r2SCAN-D4/SMD//B3LYP-D4 with 12 explicit outer waters run on reaction [MoO₄]²⁻ + C₆H₆O₂ ⇌ [MoO₃(C₆H₄O₂)]²⁻ + H₂O in aqueous solution, ligand, in any protonation state: catecholate (remark: not checked against measurements, and ωB97M-V/SMD's mean absolute error on binding constants is 1.8 log units) finished: decimal logarithm of the equilibrium constant K at 25 °C = -0.6
DLPNO-CCSD(T)/CBS//B3LYP-D4 plus ωB97M-V/SMD solvation with no outer waters run on the aqueous equilibrium [As(OH)3] + C4H6O6 ⇌ [As(C4H4O6)(OH)] + 2 H2O, ligand, in any protonation state: L-tartrate (remark: not checked against measurements, and ωB97M-V/SMD's mean absolute error on binding constants is 8.1 log units) finished: decimal logarithm of the equilibrium constant K at 25 °C = 2.3
PBE0-D3(BJ)/SMD//B3LYP-D4 with 12 explicit outer waters run on the aqueous equilibrium [Ru(OH)4(H2O)2] + NH3 ⇌ [Ru(NH3)(OH)4(H2O)] + H2O (remark: not checked against measurements, and ωB97M-V/SMD's mean absolute error on binding constants is 1.8 log units) finished: decimal logarithm of the equilibrium constant K at 25 °C = 6.5
ωB97M-V/SMD//B3LYP-D4 with 12 explicit outer waters run on [SnCl₃(OH)₃]²⁻(aq) + Cl⁻(aq) + H⁺(aq) ⇌ [SnCl₄(OH)₂]²⁻(aq) + H₂O (remark: not checked against measurements, and ωB97M-V/SMD's mean absolute error on binding constants is 1.8 log units) finished: decimal logarithm of the equilibrium constant K at 25 °C = 1.3, ΔrG° at 25 °C = -7.3 kJ mol⁻¹
ωB97M-V/C-PCM//B3LYP-D4 with no outer waters run on substitution step from [B(OH)₃] + H₄SiO₄ to [B(H₃SiO₄)(OH)₂] + H₂O in water, ligand, in any protonation state: silicate (remark: not checked against measurements, and ωB97M-V/SMD's mean absolute error on binding constants is 8.1 log units) finished: decimal logarithm of the equilibrium constant K at 25 °C = -1.4
PBE0-D3(BJ)/SMD//B3LYP-D4 with no outer waters run on the aqueous equilibrium [Sn(OH)4(H2O)2] + C6H6O2 ⇌ [Sn(C6H4O2)(OH)2(H2O)2] + 2 H2O, ligand, in any protonation state: catecholate (remark: not checked against measurements, and ωB97M-V/SMD's mean absolute error on binding constants is 8.1 log units) finished: decimal logarithm of the equilibrium constant K at 25 °C = 5.4
r2SCAN-D4/SMD//B3LYP-D4 with no outer waters run on the aqueous equilibrium [SiF(OH)3] + HF ⇌ [SiF2(OH)2] + H2O (remark: not checked against measurements, and ωB97M-V/SMD's mean absolute error on binding constants is 8.1 log units) finished: decimal logarithm of the equilibrium constant K at 25 °C = 5.2
PBE0-D3(BJ)/SMD//B3LYP-D4 with 12 explicit outer waters run on substitution step from [TiO(HPO₄)(H₂O)₄] + H₃PO₄ to [TiO(H₂PO₄)₂(H₂O)₃] + H₂O in water, ligand, in any protonation state: phosphate (remark: not checked against measurements, and ωB97M-V/SMD's mean absolute error on binding constants is 1.8 log units) finished: decimal logarithm of the equilibrium constant K at 25 °C = 2.7